Computed values

We ran RPBE//r2SCAN+rVV10 on the reaction O-H* + SiH3(NiPr2) → O-SiH3* + HNiPr2 (first ligand exchange) on dried amorphous SiO2, with strained, exposed Si and 1.4 free OH per nm² (cell area 1.45 nm²) (remark: r2SCAN+rVV10 missed its lab check on barriers; a more strongly bound state lies off this path; may bind too strongly, as part of the slab is held; one patch of a glass that a learned potential made; the gas binds more strongly elsewhere, from where a barrier would be higher) and found that its reaction barrier with respect to the adsorbed initial state is 0.42 eV. When a Hg-on-Al substitution (Hg_{Al}) in α-Al2O3 in R-3c, #167 (charge +1, spin 1, about C3 symmetry, nucleus: O with 3 Al at 1.87 to 2.03 Å and 1 Hg at 2.17 Å, 2.17 Å from the atom with the most spin, mean of 3 alike) is calculated with r2SCAN on HSE06 geometries, the quadrupolar coupling constant χ of oxygen-17 is -4.39 MHz and the local spin population from Voronoi analysis is 0.242 electrons. When a Br-on-O substitution (Br_{O}) in zircon-type HfSiO4 is calculated with HSE06 hybrid DFT (remark: this method missed its lab check), the most positive stable charge state is 1 e and the lower limit of the stable charge states is -1 e. We ran harmonic transition-state theory on r2SCAN+rVV10//rev-vdW-DF2 on the reaction Ni(CH2CHCH2)(Cp)* → Ni(CH2CHCH2)* + (Cp)* on Ni-terminated δ-Ni2Si(100) (axes b < a < c) precovered with 5.7 CH3 per nm² (supercell area of 1.05 nm²) (remark: the same calculation in rev-vdW-DF2 missed its lab check on clean surfaces' barriers; the layer rearranges into a higher form than its reference, and a lower one may exist; no saddle, and the path may rise further; may be too fast, as any rise to the separated fragments isn't counted) and found that its log₁₀ of the forward rate constant kf (s⁻¹) at 200 °C is 3.5, its log₁₀ of the forward rate constant kf (s⁻¹) at 300 °C is 5.1 and its log₁₀ of the forward rate constant kf (s⁻¹) at 400 °C is 6.2. When a Be–C defect pair (Be_{Al}–C_{N}) in AlN (most stable geometry for each charge state) is calculated with r2SCAN meta-GGA (remark: not checked against measurements), the lowest eigenvalue of the elastic dipole tensor in charge state 0 (positive for lattice expansion) is 0.1 eV, the median of the three elastic dipole tensor eigenvalues for the defect with charge 0 (positive when the crystal tends to expand) is 1.2 eV and the elastic dipole tensor, max. principal value (q = 0, > 0 for expansion) is 2.6 eV. When a Se-on-N substitution (Se_{N}) in GaAl7N8 in Cm, #8 (ordered alloy, Wyckoff position 4b coordinated by 3 Al and 1 Ga atoms at 1.90 Å on average) is calculated with DD-RSH-CAM (remark: a lower state may be missing; this method missed its lab check on levels), the emission bandwidth at 300 K for hole capture by a center of charge 0 is 0.75 eV. We ran r2SCAN meta-GGA on a Zn–vacancy defect pair (Zn_{Ga}–V_{P}) in GaP (net charge 0 e) (remark: such values missed their lab check, which had only other elements; one k-point can split like atoms by about 0.3 eV) and found that its initial-state EB(defective) − EB(pristine) for Ga 2p, averaged over 2 atoms 2.8 Å from the defect center is 0.57 eV, its initial-state EB(defective) − EB(pristine) for P 2p, averaged over 3 atoms 2.9 Å from the defect center is -0.26 eV, its initial-state ΔBE(Ga 2p) vs. defect-free crystal (single atom at r = 3.3 Å from defect center) is 0.78 eV, its initial-state EB(defective) − EB(pristine) for P 2p, averaged over 2 atoms 3.9 Å from the defect center is 0.08 eV, its initial-state EB(defective) − EB(pristine) for P 2p, averaged over 2 atoms 4.0 Å from the defect center is -0.04 eV and its initial-state EB(defective) − EB(pristine) for P 2p, averaged over 2 atoms 4.1 Å from the defect center is 0.22 eV. When HCOOH* dissociation to HCO* + OH* on Ru(0001) with 1.3 chd/nm² preadsorbed (1.59 nm² cell, chd: 1,3-cyclohexadiene) is calculated with RPBE//rev-vdW-DF2 (remark: the search may have missed a lower arrangement of the layer), the ETS − EIS, with the adsorbed reactant as initial state is 0.50 eV.